DFT results

Formula  Space group  Theory  Electron effective mass [m_0]
C7H8FNO2S  P2_1/c  r2SCAN+rVV10  2.20